Simulation summary

A Zn atom (neighbours O at 1.88, 1.91, 1.98 and 2.22 Å; nearest metal Zn at 2.93 Å; 3.91 Å from the defect) at interstitial H (charge +1; as a hydroxyl; nearest metals Zn at 2.5 Å, Ga at 2.5 Å, In at 2.6 Å, Zn at 2.6 Å and In at 2.9 Å) in am-InGaZnO4 was studied in HSE06 ΔSCF on r2SCAN geometries (remark: not checked against measurements; a learned potential made the glass; includes a lasting rearrangement of the glass; without the cell's charged background, about 0.2 eV higher per unit of positive charge), where its Zn 2p core-level binding energy shift relative to the Zn average in the defect-free film equals -0.05 eV.